Crystal & System & Method & Result \\
\hline
gas-phase protolysis Ti(N(CH3)2)3Cp + HCl → Ti(N(CH3)2)3Cl + CpH & - & ωB97X-D3(BJ) & r(Ti–C) of the reacting bond in the first reactant 2.39 Å; Mayer's bond order for the reacting titanium-carbon bond in the first-listed reactant 1.74; q_Hirshfeld(Ti) in the first reactant 0.44 e; length of the reacting H–Cl bond in the second reactant 1.28 Å; BO_Mayer(H–Cl) of the reacting bond in reactant 2 0.99 \\
gas-phase ligand exchange Ti(CH3)Cl3 + Al(N(CH3)2)3 → Ti(N(CH3)2)Cl3 + Al(N(CH3)2)2(CH3) & - & ωB97X-D3(BJ) & r(Ti–C) of the reacting bond in the first reactant 2.01 Å; Mayer's bond order for the reacting titanium-carbon bond in the first-listed reactant 1.20; q_Hirshfeld(Ti) in the first reactant 0.45 e; length of the reacting Al–N bond in the second reactant 1.78 Å; BO_Mayer(Al–N) of the reacting bond in reactant 2 1.11; Hirshfeld charge on Al in the second reactant 0.58 e \\
protolytic elimination of CH4 from Ti(CH3)Cl3 + H2O2 to form Ti(OOH)Cl3 in the gas phase & - & ωB97X-D3(BJ) & r(Ti–C) of the reacting bond in the first reactant 2.01 Å; Mayer's bond order for the reacting titanium-carbon bond in the first-listed reactant 1.20; q_Hirshfeld(Ti) in the first reactant 0.45 e; length of the reacting H–O bond in the second reactant 0.97 Å; BO_Mayer(H–O) of the reacting bond in reactant 2 0.98 \\
the reactant complex of the gas-phase insertion Ti(CH3)2Cp2 + SiH2 → Ti(SiH2CH3)(CH3)Cp2 & singlet & ωB97X-D3(BJ) & Ti-C bond length (bond that breaks during the reaction) 2.18 Å; Mayer bond index of the Ti-C bond that the reaction cleaves 0.91; separation of the titanium and silicon atoms between which the reaction forms a bond 4.37 Å; MBO of the Ti–Si bond that forms in the reaction 0.09; separation of the silicon and carbon atoms between which the reaction forms a bond 2.34 Å; MBO of the Si–C bond that forms in the reaction 0.43 \\
gas-phase protolysis Ti(CH3)(NH2)Cp2 + NH3 → Ti(NH2)2Cp2 + CH4 & - & ωB97X-D3(BJ) & r(Ti–C) of the reacting bond in the first reactant 2.17 Å; Mayer's bond order for the reacting titanium-carbon bond in the first-listed reactant 1.09; q_Hirshfeld(Ti) in the first reactant 0.34 e; length of the reacting H–N bond in the second reactant 1.01 Å; BO_Mayer(H–N) of the reacting bond in reactant 2 1.00 \\
gas-phase ligand exchange Ti(N(CH3)2)2Cl2 + Al(CH3)3 → Ti(N(CH3)2)2(CH3)Cl + Al(CH3)2Cl & - & ωB97X-D3(BJ) & r_Ti–C (new bond in product 1) 2.08 Å; BO_Mayer(Ti–C) of the new bond in product 1 1.14; Hirshfeld charge q(Ti) in the first product 0.48 e; new Al–Cl bond length in the second product 2.11 Å; Mayer bond order of the new Al-Cl bond in the second product 1.14; Hirshfeld charge on Al in the second product 0.58 e \\